Computed values

At the r2SCAN-D4//ωB97X-D3(BJ) level, the removal of one fluorine atom from an isolated CF<sub>3</sub>CHFCF<sub>3</sub> molecule to leave CF<sub>3</sub>CHCF<sub>3</sub> (parent molecule: 1,1,1,2,3,3,3-heptafluoropropane) (remark: not checked against measurements) shows a bond dissociation energy at 0 K of 4.46 eV.

At the PBE0-D3(BJ)//ωB97X-D3(BJ) level, the gas-phase dissociative ionization e⁻ + ScHEt2 → ScEt2⁺ (rearranged) + H + 2 e⁻ (remark: not checked against measurements) shows a thermochemical threshold energy at 0 K of 8.35 eV.

At the PBE0-D3(BJ)//ωB97X-D3(BJ) level, the gas-phase dissociation InMe3 → InMe2 + CH3 (remark: not checked against measurements) shows a bond dissociation energy at 0 K of 2.60 eV.

At the TASK on r2SCAN geometries level, Fd-3m Ge_(1−x)P_x with x = 0.463% (2.0×10²⁰ substitutional P atoms per cm³) (non-SOC calculation, ordered array of neutral impurities, host at its undoped r2SCAN lattice constants, conduction band edge defined at L) (remark: not checked against measurements; the sampled k-points may miss some valleys) shows a Fermi level above the conduction band edge of 0.190 eV.

At the r²SCAN level, cleavage along the (110) plane of magnesia (MgO) (Fm-3m) (both surfaces Mg–O terminated, initial interplanar distance 1.48 Å at the cleavage plane) (remark: not checked against measurements) shows a relaxed work of separation (both faces together, in the 1×1 cell) of 5.03 J/m², a rigid work of separation (both faces together, unrelaxed) of 5.39 J/m², a peak traction (in rigid separation) of 36.3 GPa, an opening at the peak traction of 0.56 Å and a rigid work of separation per broken bond of 1.05 eV.

According to detailed balance with unit sticking on optB88-vdW//rev-vdW-DF2, Co(acac)3 adsorbed on Co/Si-terminated CoSi(100) (acac: acetylacetonate) (remark: the same calculation in rev-vdW-DF2 missed its lab check on binding energies) has a log10 of the desorption rate constant in s⁻¹ (200 °C) of -3.4, a log10 of the desorption rate constant in s⁻¹ (300 °C) of 0.9 and a log10 of the desorption rate constant in s⁻¹ (400 °C) of 3.9.

At the PBEsol ΔSCF on r2SCAN+rVV10 geometries level, an O atom (bonded to H and C, and to Al of the surface) of intact adsorbed EtOH on bare (10-10) face of AlN (adsorbate coverage of 1.08 per nm²) (remark: not checked against measurements; at best metastable, as a reacted form is lower) shows a core-level O 1s binding-energy shift (relative to O bonded to H and C in gaseous EtOH) of 0.78 eV.

At the transition-state theory with Eckart tunneling on PBE0-D3(BJ)//ωB97X-D3(BJ) level, the gas-phase protolysis Ni(CH2CHCH2)Cp + HCOOH → Ni(CH2CHCH2)(HCOO) + CpH (remark: the same calculation in ωB97M-V missed its lab check on rates; part of the path wasn't followed, so the barrier may be higher) shows a log10 of the rate constant in cm³ molecule⁻¹ s⁻¹ (100 °C, high-pressure limit) of -21.6, a log10 of the rate constant in cm³ molecule⁻¹ s⁻¹ (200 °C, high-pressure limit) of -20.2, a log10 of the rate constant in cm³ molecule⁻¹ s⁻¹ (300 °C, high-pressure limit) of -19.2 and a log10 of the rate constant in cm³ molecule⁻¹ s⁻¹ (400 °C, high-pressure limit) of -18.5.

According to PW6B95-D3(BJ)//ωB97X-D3(BJ), the homogeneous gas-phase protolytic reaction between AlCl3 and HI producing AlCl2I and HCl (remark: the same calculation in ωB97M-V missed its lab check on activation energies; the saddle lies below the separated products) has an activation enthalpy at 298 K (from separated reactants, singlet path) of -8.4 kJ/mol.

At the r2SCAN-D4//ωB97X-D3(BJ) level, gaseous HfF4(NMe3) (name: tetrafluoro(trimethylamine)hafnium) (remark: not checked against measurements; the ion is at best metastable; a dipole-bound anion wouldn't show in this basis) shows an adiabatic electron affinity of -0.37 eV.

At the r²SCAN level, a pair made of a vacant F site and a substitutional O impurity at the F site in fluorite calcium difluoride (charge 0, C2v symmetry, local vibrational mode: the 3rd highest of 3) (remark: may lie within the host's longitudinal optical band) shows a harmonic wavenumber of 444 cm-1.

At the rev-vdW-DF2 level, splitting of chemisorbed CH<sub>2</sub>NH into adsorbed CH<sub>2</sub>N and a hydrogen adatom on Si-terminated Mo<sub>3</sub>Si(110) (remark: this method missed its lab check) shows an activation barrier from the adsorbed reactant of 1.31 eV and an energy of the transition state relative to the gas-phase reactant of -0.38 eV.

At the PBEsol on r2SCAN geometries level, a Ti vacancy (in the electrode's outer plane; nearest its centre are Ti at 1.7 Å, O at 2.0 Å and N at 2.2 Å) in a stack of metal-insulator-metal stack of monoclinic (010) ZrO<sub>2</sub> with (001) TiN electrodes and an additional oxygen dose of 5.5 × 10¹⁴ atoms/cm² (remark: atoms' shifts narrowly missed their lab check; one small model of the interface; includes a wider rearrangement of the stack; atoms move off their sites) shows an initial-state N 1s binding-energy shift caused by the defect (one atom 2.4 Å from the defect's centre, the higher in value of 2 sorts there) of -0.26 eV, an initial-state Ti 2p binding-energy shift caused by the defect (one atom 2.8 Å from the defect's centre) of 0.13 eV, an initial-state Ti 2p binding-energy shift caused by the defect (one atom 3.0 Å from the defect's centre) of 0.19 eV, an initial-state Ti 2p binding-energy shift caused by the defect (one atom 3.1 Å from the defect's centre, the lower in value of 2 sorts there) of -0.16 eV, an initial-state Ti 2p binding-energy shift caused by the defect (mean over 3 atoms 3.1 Å from the defect's centre, the higher in value of 2 sorts there) of 0.01 eV and an initial-state Ti 2p binding-energy shift caused by the defect (one atom 3.2 Å from the defect's centre) of -0.25 eV.

At the rev-vdW-DF2 level, CCHCHCHCHC adsorbed on Mo(110) (remark: this method missed its lab check) shows a formation energy (against CH4(g) and H2(g)) of 4.51 eV.

According to rev-vdW-DF2, the reaction HCN* → CN* + H* on Ir(211) (remark: not checked against measurements) has a reaction energy (each species adsorbed separately) of -0.40 eV.

At the PBE0-D3(BJ) level, gaseous BCl(OH)2 shows a dipole moment of 1.00 D, a HOMO energy of -9.30 eV, a theoretical HOMO-LUMO gap of 8.86 eV, a zero-point energy of 93.7 kJ/mol, a standard entropy at 298 K of 282 J/(mol K) and a harmonic wavenumber of the strongest infrared band of 1267 cm-1.

At the HSE06 (partly with r2SCAN force constants) + T-matrix and Boltzmann transport level, a substitutional La impurity at the Hf site in monoclinic hafnium dioxide (charge state -1, free-carrier scattering neglected, defect concentration 1 × 10²⁰ cm⁻³, directionally averaged) (remark: the same calculation in r2SCAN missed its lab check on dopants that give free carriers; the defect's scattering is probably a little low; the host's anharmonic force constants fit less well than usual) shows a lattice thermal conductivity at 200 K of 16.1 W/(m K), a lattice thermal conductivity at 400 K of 8.36 W/(m K) and a lattice thermal conductivity at 600 K of 5.84 W/(m K).

At the HSE06 on r2SCAN geometries level, an O atom (bonded to 1 In and 3 Zn at 1.96 to 2.10 Å) in amorphous InZnO_x (In/Zn = 1/3) (quenched, defect-free, sample ID 3) (remark: such values missed their lab check; a learned potential made the glass) shows a quadrupole coupling C_Q of ¹⁷O of 1.63 MHz.

At the PBEsol on HSE06 geometries level, a silicon–germanium divacancy in zinc-blende SiGe (an ordered alloy, charge -2, spin 1, about Cs symmetry, nucleus: Si with 4 Ge at 2.40 to 2.42 Å, 8.06 Å from the atom with the most spin, mean of 2 alike) (remark: not a gapped ground state in this method; the isotropic part lacks core polarization) shows an isotropic ²⁹Si hyperfine coupling a of -6.49 MHz and an axial ²⁹Si hyperfine coupling b (A∥ = a + 2b) of -0.98 MHz.

At the B3LYP-D4/C-PCM with no outer waters level, aqueous [Si(C2H4NO2)(OH)3] (trigonal bipyramidal, singlet, ligand bound by 1 amine N and 1 carboxyl O; ligand, in any protonation state: glycinate) shows a O-H bond length of the most positive H of 0.969 Å, a zero-point energy of 304.7 kJ/mol and a coordination number of Si of 5.

At the PBE0-D3(BJ)/SMD//B3LYP-D4 level, OH⁻-mediated Sn–O bond scission in the SnO<sub>2</sub> model cluster Sn(OH)<sub>2</sub>F-OSn(OH)<sub>3</sub> in water (1 M etchant, +3 explicit H2O, hydrolytic cleavage) (remark: this method missed its lab check; the metal has fewer neighbors than in many solids, so may react far more easily than its film; the metal may hold too few waters; ωB97M-V's barriers on metals are below measured ones; forms with a further bridge, which can be much lower, were left out) shows a Gibbs energy barrier at 25 °C (largest rise from the reactants or any minimum reached first) of 42.2 kJ/mol and a log10 of the Eyring rate per bond in s⁻¹ (25 °C, 1 mol/L of etchant) of 5.4.

According to optB88-vdW//r2SCAN+rVV10, a full inhibitor layer of 1-hexyne (bound by BuCCH → C6H9* + ½ H2) on clean W(110) (1.48 nm² periodic slab, molecular surface concentration 5.4 nm⁻²) (remark: r2SCAN+rVV10 missed its lab check on layers' densities and losses; the full layer's count is a toss-up) has a mean reaction energy per molecule of -3.51 eV and a reaction energy of putting back the most weakly held molecule of -2.49 eV.

At the HSE level, O-vacancy-assisted migration of O-site F in C-type yttrium(III) oxide (path: the lowest for long-range travel, charge +1) (remark: a rival form or path lies close; not checked against measurements) shows a migration volume (positive if pressure raises the barrier) of 0.0 Å³, a slope of the migration barrier with tensile biaxial strain in the (001) plane (minimum over orientations) of -105 meV/%, a slope of the migration barrier with tensile biaxial strain in the (001) plane (maximum over orientations) of 65 meV/%, a slope of the migration barrier with tensile strain under uniaxial stress along [110] (minimum over orientations) of -62 meV/% and a slope of the migration barrier with tensile strain under uniaxial stress along [110] (maximum over orientations) of 32 meV/%.

According to r2SCAN+rVV10, the reaction Si-O + HBr → Si-Br + H-O of one molecule with one Si-O bond in amorphous-phase Si<sub>2</sub>N<sub>2</sub>O (one bond chosen as representative, 1.64 Å long, coordination 1 O + 3 N at the attacked Si and 2 Si at the leaving O, angle at that O 126°) (remark: this method missed its lab check on reaction energies; a learned potential made the glass; other bonds change too) has a free energy of reaction (each gas at 1 bar, 25 °C) of 2.08 eV, a free energy of reaction (each gas at 1 bar, 400 °C) of 2.69 eV and a free energy of reaction (each gas at 1 bar, 900 °C) of 3.45 eV.